Simulation summary

When a nitrogen atom occupying an oxygen lattice site (N(O)) in orthorhombic Nb₂O₂(SO₄)₃ (Pna2₁) (site 4a at 0.21 0.47 0.04) is calculated with HSE06, the E(−1/0) - E_VBM is 2.28 eV and the E_CBM - E(−1/0) is 2.46 eV.
We ran r²SCAN+rVV10 with HSE06 band edges on a hydrogen interstitial (Hᵢ) in tetragonal Mg₂CdZnSe₄ (I-42m) and found that its E(−1/+1) - E_VBM is 1.75 eV and its E_CBM - E(−1/+1) is 0.97 eV.
We ran r²SCAN+rVV10 with HSE06 band edges on a nitrogen atom occupying a tellurium lattice site (N(Te)) in monoclinic Cd₂ZnTe₃ (Cc) (site 4a at 0.12 0.43 0.36) and found that its E(−1/0) - E_VBM is 0.05 eV and its E_CBM - E(−1/0) is 1.71 eV.
We ran r²SCAN+rVV10 with HSE06 band edges on Cu vacancy in CuScSb2S5 (Cmc21) and found that its E(−1/0) - E_VBM is 0.03 eV and its E_CBM - E(−1/0) is 1.55 eV.